At the RPBE//rev-vdW-DF2 level, CH3CHCH on Si-terminated RhSi(011) (MnP prototype, axes b < a < c) (remark: the same calculation in rev-vdW-DF2 missed its lab check) shows a formation energy referenced to gas-phase CH4 and H2 of 3.01 eV.

According to scalar-relativistic r2SCAN, an isolated neutral Ru–Cs atom pair (lowest-energy electronic state found) has an ε_HOMO(R = 1.4 Å) of -4.89 eV, an ε_HOMO(R = 1.5 Å) of -5.00 eV, an ε_HOMO(R = 1.6 Å) of -4.72 eV, an ε_HOMO(R = 1.8 Å) of -4.09 eV, an ε_HOMO(R = 2 Å) of -3.45 eV and an ε_HOMO(R = 2.2 Å) of -3.04 eV.

According to DFT-r2SCAN, an oxygen vacancy close to the interface between amorphous Al2O3 and (-201) β-Ga2O3 (interface 2, depth 3.4 Å into a-Al2O3, 3 aluminum neighbors) (remark: one site in one model; a metastable level in HSE06; the same calculation in HSE06 missed its lab check) has a thermodynamic transition level ε(+1/0) relative to the β-Ga2O3 VBM of 2.88 eV.

According to DFT-HSE06, a Mn_i center in silicon-I (global-minimum configuration found for each charge state) has a relaxation volume in charge state 0 of 3.5 Å^3, a dE_f/dε for biaxial strain in the (001) plane, tension positive, q = 0 of -27 meV/%, a dE_f/dε for uniaxial stress ∥ [110] (ε > 0 in tension, q = 0, min. over orientations) of -20 meV/% and a strain sensitivity of the defect formation energy under [110] uniaxial tensile stress, signed maximum over orientations (q = 0) of -6 meV/%.

At the transition-state theory on r2SCAN+rVV10 level, H2 adsorbed on a full inhibitor layer of 3-hexyne (bound by hexyne + H* → C6H11*; 2.7 per nm²) on OH-terminated amorphous TiO2 (4.1 OH nm⁻²) (slab cell with a surface area of 1.46 nm²) (remark: this method missed its lab check on layers' densities and losses; one patch of a glass that a learned potential made) shows a log10 of the desorption prefactor of the molecularly adsorbed species in s⁻¹ at 250 °C of 12.7, a log10(k_des/s⁻¹) for molecular desorption at 250 °C of 13.0, a log10(k_des/s⁻¹) for molecular desorption at 350 °C of 12.9 and a log10(k_des/s⁻¹) for molecular desorption at 450 °C of 12.9.

According to r2SCAN+rVV10 with HSE06 band edges, a Sb_P center in ordered InAs0.25P0.75 [P-43m] (ordered alloy) has an only stable charge state q of 0.00 e.

According to transition-state theory on r2SCAN+rVV10, the reaction [C2H3O2]* + Hf(NMe2)4 → NMe2* + [C2H3O2]Hf(NMe2)3* (Hf(NMe2)4 = tetrakis(dimethylamido)hafnium) at a full inhibitor layer of acetic acid (bound by AcOH → C2H3O2* + ½ H2; 5.6 per nm²) on bare TiN(100) slab (10 Pa gas pressure, 1.78 nm² cell) (remark: not checked against measurements; from a constrained structure, not a true saddle; its electronic state is in doubt; the final products' energy is unknown; with estimated vibrations) has a common logarithm of the net per-site reaction rate in s⁻¹ at 150 °C, competition from other reactions ignored of -39.4, a common logarithm of the net per-site reaction rate in s⁻¹ at 250 °C, competition from other reactions ignored of -33.3 and a common logarithm of the net per-site reaction rate in s⁻¹ at 350 °C, competition from other reactions ignored of -29.1.

According to DFT-r2SCAN, the 12 non-hydroxyl O atoms (those within 4 Å of the defect) at interstitial H (charge +1; as a hydroxyl; nearest metals Zn at 2.3 Å, In at 2.5 Å, Zn at 2.8 Å, In at 2.9 Å and Zn at 3.1 Å) in amorphous InGaZnO4 generated with a cooling rate of 270 K/ps (remark: not checked against measurements; a learned potential made the glass; without the cell's charged background, about 0.2 eV higher per unit of positive charge) has an average O 1s XPS binding-energy shift (initial-state approximation, referenced to the same atoms without the defect) of 0.16 eV.